Simulation summary

We ran PBE on GaAlAsSb (R3m) (remark: doubtful: the gap is so narrow that the bands may be inverted) and found that its electron band mass is 0.05 mₑ.

We ran AM05 on Cs₂Ca₂Cl₅Br (Cmmm) and found that its electron band mass is 0.59 mₑ.

When an isolated sheet of MoW₃S₂Se₆ is calculated with r2SCAN+rVV10, the electron band mass is 0.40 mₑ.

We ran PBEsol on BaTiO₂S (P4/mmm) (same cell size and shape as PbTiO₂S) and found that its electron band mass is 0.38 mₑ.

We ran r²SCAN on BaSrZr₂O₆ (Pmm2) and found that its electron band mass is 0.59 mₑ.

When PZT 50/50 (I4mm) (under uniaxial strain of +1.5% in the [001] direction, other dimensions fixed) is calculated with PBE (remark: doubtful), the electron band mass is 0.97 mₑ.

When Ba2HfPbO6 (P4/mmm) is calculated with PBEsol, the electron band mass is 0.21 mₑ.

When Cd₃Br₄Cl₂ (P1̄) ((100) plane strained biaxially by -1.2%) is calculated with LDA, the electron band mass is 0.26 mₑ.

When YGa2Al3N6 (P3m1) is calculated with PBE, the electron band mass is 0.24 mₑ.

We ran PBE on Ba2CdB6O12 (R-3) (+4.5% shear strain between [1-100] and [0001]) and found that its electron band mass is 0.59 mₑ.

When Pb2SbTaS6 (C2/m) is calculated with PBE, the electron band mass is 0.23 mₑ.

We ran r²SCAN on Zn₅SeTe₄ (Imm2) and found that its electron band mass is 0.12 mₑ.

We ran PBE+D3(BJ) on TiMoN₂F₄ (Amm2) (remark: doubtful) and found that its electron band mass is 0.64 mₑ.

When Sn2SiGeO8 (Pmmm) (+1% uniaxial strain along [100], other dimensions held) is calculated with r2SCAN+D3(BJ), the electron band mass is 0.24 mₑ.

We ran optB88-vdW on rutile-type zinc fluoride (+1.6% axial strain in the [100] direction) and found that its electron band mass is 0.44 mₑ.

We ran PBEsol on Sc₃Al₂N₅ (C2/m) ((100) plane strained biaxially by -1.5%) (remark: doubtful: the gap is so narrow that the bands may be inverted) and found that its electron band mass is 0.28 mₑ.

When YNbO4 (P-4m2) is calculated with PBEsol (remark: doubtful), the electron band mass is 0.60 mₑ.

When magnesium tantalate (P4₂/mnm) (under uniaxial strain of +1.6% in the [001] direction, other dimensions fixed) is calculated with PBE (remark: doubtful: the k-points may have missed a band edge, or a crossing of bands), the electron band mass is 1.35 mₑ.

When InY₂AlN₄ (P3m1) (biaxially strained by +1% in the (0001) plane, cell otherwise fixed) is calculated with PBEsol, the electron band mass is 0.16 mₑ.

We ran LAK on scandium aluminate (Cm) (under uniaxial strain of -2.4% in the [100] direction, other dimensions fixed) (remark: doubtful) and found that its electron band mass is 1.66 mₑ.

We ran PBEsol on Sc3InB2N6 (C2) and found that its electron band mass is 0.41 mₑ.

When HfSiO4 (P-421m) (at 2.5 GPa) is calculated with WC, the electron band mass is 1.49 mₑ.

When InScAsCl (R3m) (at 8 gigapascals) is calculated with LDA, the electron band mass is 1.34 mₑ.

When Hf₃TiO₈ (Cmmm) is calculated with RPBE, the electron band mass is 1.53 mₑ.